First-principles data

At the r2SCAN level, La2CuSiAs (space group P63/mmc) shows a calculated band-gap energy of 0.00 eV.
According to HSE06, CAsOF₇ (space group P2₁/m) has a calculated band-gap energy of 7.42 eV.
At the HSE06 level, TlBa₂NbO₆ (space group R3̄) shows a calculated band-gap energy of 3.71 eV.
At the r2SCAN level, BaMg(TeO3)2 (space group Pnma) shows a calculated band-gap energy of 2.75 eV.
According to HSE06, TlSbPo₂ (space group P6₃/mmc) has a calculated band-gap energy of 0.00 eV.
At the HSEsol level, AuSi₂P₃ (space group Cmc2₁) shows a calculated band-gap energy of 1.40 eV.
At the HSE06 level, Y6WO12 (space group R-3) shows a calculated band-gap energy of 4.56 eV.
At the DD-r²SCANH level, MgAlF₅ (space group C2/c) shows a calculated band-gap energy of 13.74 eV.